Formula	System	Method	Remark	Electron affinity [eV]
BiMnSbSe4	two-dimensional structure	GGA-PBEsol	-	4.55
GeSc2STe3	sheet	GGA-PBE	doubtful	4.93